Calculated properties

orthorhombic Mn$_{5}$Ga$_{6}$ in Immm
functional: MACE-MPA-0 (machine-learned potential)
remark: without LO-TO splitting
top optical phonon: 216 cm⁻¹

BaCoO2H in P4/mmm
functional: DFT-LDA
density of states within about 0.2 eV of the Fermi level: 0.657 states/eV per atom
spin polarisation near the Fermi level: -63.50 %
largest spin moment on one atom: 1.420 μB

monoclinic Ta$_{5}$Au in C2/m
functional: EAM (force field)
remark: doubtful: it relaxed to a cell whose proportions differ from the given one's by over 8%
volume: 18.3 Å³ per atom

tetragonal ordered Ga$_{0.2}$Al$_{0.8}$N in I-4, uniaxial [110] strain of +3%
functional: PBEsol+D3(BJ)
volume: 10.7 Å³ per atom

tetragonal Sc$_{4}$AsS$_{4}$ in I4/m
functional: r2SCAN meta-GGA
density of states within about 0.2 eV of the Fermi level: 0.288 states/eV per atom

Pb2In2S3Po2 in P-3m1, +0.8% biaxial strain in the (0001) plane
functional: BEEF-vdW
volume: 30.7 Å³ per atom

hexagonal BaAlBO$_{3}$F$_{2}$ in P6$_{3}$/m
functional: HSE06 hybrid DFT
mean electron mass: 0.45 electron masses

trigonal ZrSnSe$_{2}$Te$_{2}$ in P-3m1
functional: DFT-LDA
density of states within about 0.2 eV of the Fermi level: 0.204 states/eV per atom

LaAsO4 in I41/amd
functional: HSE06 hybrid DFT
volume: 14.9 Å³ per atom

orthorhombic silver orthothiophosphate in Pmn2$_{1}$, uniaxial [010] strain of -3.6%
functional: DFT (PBEsol)
energy relative to the unstrained cell: 2.923 meV/atom
uniaxial stress, positive in tension: -1.266 GPa

monoclinic C$_{4}$H$_{8}$N$_{2}$O$_{4}$ in C2/m, pressurized to 6 GPa
functional: HSE06+D3
calculated band gap: 4.42 eV

tetragonal SrAg$_{4}$ in I4/mmm, (100)-plane biaxial strain: +1.6%, cell clamped out of plane
functional: PET-MAD-S 1.6 (machine-learned potential)
energy relative to the unstrained cell: 4.692 meV/atom
mean in-plane stress, positive in tension: 1.939 GPa